Computed values

orthorhombic WGeSi [Cmcm], neutral Vac_W center, 36-atom host supercell, chemical potentials taken from the elemental phases; rSCAN (remark: doubtful: it includes the strain energy of another functional's geometry); formation energy: 2.21 eV
Li3Al2GaO6 [C2/m], neutral Ga-on-Al antisite, 48-atom cell, from the pure elements; TPSS (remark: doubtful: it includes the strain energy of another functional's geometry); formation energy: 3.23 eV